## Cu3TlS2 (P-3m1, no. 164), on the lattice of KCu3S2
DFT-HSE06 results
calculated minimum vertical band gap: 1.808 eV

## AlGaScN3 (Imm2, no. 44)
DFT (LDA) results
average electron effective mass: 0.49 m_e